Simulation summary

Crystal, System, Method, Remark, ¹⁷O quadrupole coupling C_Q (eQV_zz/h) [MHz]
low-density a-InGaZnO₄ (ρ = 5.53 g/cm³), "O atom (bonded to 1 In, 1 Ga and 2 Zn; 3.81 Å from the defect) at interstitial H (charge -1; as a hydroxyl; nearest metals Zn at 2.4 Å, Zn at 2.5 Å, Zn at 2.7 Å, In at 3.2 Å and Ga at 3.3 Å)", LAK on r2SCAN geometries, "such values missed their lab check; a learned potential made the glass; it may ionize in a larger cell; metals trap two of the electrons, and in HSE06 such forms are almost never as stable as charge +1; includes a lasting rearrangement of the glass", -2.37